Simulation summary

## Sn3Si2GeN8 in Cm
GW (G₀W₀@r2SCAN) results
calculated lowest direct band-gap energy E_dir: 2.344 eV

## pyrite PtN₂, -0.5% biaxial strain in the (111) plane
HSE06 results
calculated lowest direct band-gap energy E_dir: 2.922 eV
hole eff. mass (directional harmonic avg.): 0.290 m0
ΔE vs. the undeformed cell: 0.878 meV per atom
average in-plane stress (σ_xx + σ_yy)/2 (tensile > 0): -3.098 GPa

## PbPtO₃ in Cmcm, no. 63
LDA results
calculated lowest direct band-gap energy E_dir: 0.581 eV

## AgCdSbS4 in I-4
PBEsol results
calculated lowest direct band-gap energy E_dir: 0.969 eV

## C₁₀H₆F₆N₂O₂ in P-1, no. 2, at 2 GPa
r2SCAN+D3(BJ) results
calculated lowest direct band-gap energy E_dir: 3.329 eV

## C₁₇H₂₂B₁₀ in P-1, no. 2, at 1.5 GPa
HSE06+D3(BJ) results
calculated lowest direct band-gap energy E_dir: 2.639 eV

## ordered Zr₀.₅Ti₁.₅Pt₂InSb in C2, no. 5
HSE06 results
calculated lowest direct band-gap energy E_dir: 1.279 eV
hole eff. mass (directional harmonic avg.): 0.650 m0

## GaAlPAs in Pmm2
GW (G₀W₀@r2SCAN) results
calculated lowest direct band-gap energy E_dir: 2.258 eV